Computed values

Q: What does rev-vdW-DF2 give for SiCl2(ads) on HfSi(210) (Si-term., b < c < a)?
A: The shortest Cl–Hf bond length between adsorbate and surface is 2.67 Å, the shortest Si–Hf bond length between adsorbate and surface is 2.56 Å, the shortest Si_ads–Si_surf distance is 2.91 Å and the d_max(Cl-Si) within the adsorbate is 2.27 Å.